Simulation summary

1. a-HfO2 with OH coverage of 6.7 nm⁻², O atom (in C6H17HfN2O; bonded to H and Hf; donating an H bond to O) of the adsorbed product of the step O-Hf(NEtMe)3* + H2O → O-Hf(NEtMe)2(OH)* + HNEtMe (earlier: Hf(NEtMe)4 binds at O-H and loses NEtMe as HNEtMe), adsorbate coverage of 0.84 per nm²: PBEsol ΔSCF on r²SCAN+rVV10 geometries (remark: its lab check passed, but had no case like this; one small patch, and a learned potential made the glass; the product may have lower forms) O 1s binding energy (referenced to the vacuum level of the adsorbate-free surface, calibrated to one measured line) 535.23 eV, O 1s binding energy shift relative to the substrate peak 0.72 eV
2. clean TiN(100), O atom (in C4H10O3P; bonded to H and P) of reacted BuPO3H2 (split into C4H10O3P (on Ti) and H (on Ti)), adsorbate coverage of 0.56 per nm²: PBEsol ΔSCF on r²SCAN+rVV10 geometries (remark: its lab check passed, but had no case like this; other products may be lower; the hole is probably overscreened in this small cell) O 1s core-level binding energy (CLBE, Fermi-level reference, aligned to one measured peak) 532.36 eV